Computed values

GaSe, sheet, bilayer, one layer rotated by 180°, Se at the hollow site by r²SCAN+D3(BJ) → IP 5.71 eV
TiSe2, sheet by DFT (PBE) → IP 6.05 eV